{"formula": "SrYAgS3", "sg": "C2/m", "xc": "r²SCAN+rVV10", "formation enthalpy [eV atom⁻¹]": -1.85}